At the DFT-r2SCAN level, decohesion at a (10-10) layer of calcium atoms substituting for aluminum in aluminium nitride [P63mc, hexagonal] (wurtzite, 1.62 Ca atoms/nm² (1 per 4 primitive surface cells), charge-neutral supercell, cleaved across an interlayer spacing of 1.79 Å, both faces terminated by Al and N, Ca at the relaxed surface after cleavage) (remark: may depend on the slab's thickness; may be a surface state) shows an ionization potential (IP) of the highest occupied state for the Ca-decorated surface of 4.41 eV.